formula  system  theory  remark  result
TiN(111) terminated by a full NH layer at the next N lattice sites  reaction N-H* + SiH(NMe2)3 → N-SiH(NMe2)2* + HNMe2 (first ligand exchange), 0.93 nm² cell  r²SCAN+rVV10  -  Bader charge on the reacting H atom in the transition state 0.50 e; Bader charge on the reacting Si atom in the transition state 3.03 e
InN (000-1) face covered with adsorbed hydrogen  reaction Mg(C5H5)2(g) + H* → MgC5H5* + C5H6(g) (exchange with a surface group; the molecule's C atom bonds to the surface group's H atom, and the rest of the molecule stays on the surface) at a surface N atom, H on three top atoms in four, 1.30 nm² cell  r²SCAN+rVV10  the saddle may be that of another motion  Bader charge on the reacting H atom in the transition state 0.18 e; Bader charge on the reacting Mg atom in the transition state 1.69 e